PtAgBr6 (C2/m) by r²SCAN+rVV10 => density of states within about 0.2 eV of the Fermi energy 0.396 states/eV per atom
Sc2AlSb (Cmcm), with the lattice vectors of Sc2SnSb by GGA-PBEsol => density of states within about 0.2 eV of the Fermi energy 0.600 states/eV per atom, G_Hill 29.48 GPa, VRH-averaged elastic modulus E 75.44 GPa, isotropic Poisson ratio (VRH) 0.279, longitudinal sound speed in the polycrystalline material 4.808 km s⁻¹, transverse acoustic velocity v_T in polycrystalline form 2.660 km s⁻¹
Sn3TeS3Se2 (P3m1) by optB88-vdW => density of states within about 0.2 eV of the Fermi energy 0.162 states/eV per atom
ScCrMo4 (C2/m) by r²SCAN => density of states within about 0.2 eV of the Fermi energy 0.750 states/eV per atom
TaTcIrGa (P42/mmc) by HSE => density of states within about 0.2 eV of the Fermi energy 0.061 states/eV per atom
MgIr2Al2 (Pmmn) by r²SCAN => density of states within about 0.2 eV of the Fermi energy 0.272 states/eV per atom
HfCuIn (P-62m), +1.5% biaxial strain in the (0001) plane, other dimensions held by r²SCAN => density of states within about 0.2 eV of the Fermi energy 0.344 states/eV per atom, elastic strain energy 7.057 meV per atom, mean in-plane stress σ_∥ (positive = tensile) 4.071 GPa
Hf2CSb (P63/mmc) by WC => density of states within about 0.2 eV of the Fermi energy 0.472 states/eV per atom